Computed values

With PBE0-D3(BJ), we obtain for gaseous [Mg(Me-amd)2]2 (Me-amd: N,N'-dimethylacetamidinato) a shortest Mg-N bond length (center to ligand) of 2.079 Å, a longest Mg–N distance from central atom to ligand of 2.190 Å, an IAO net atomic charge on the central magnesium atom of 1.57 e, a q_Bader(Mg), central atom of 1.73 e and a r(M···M) between the two central atoms of 2.982 Å.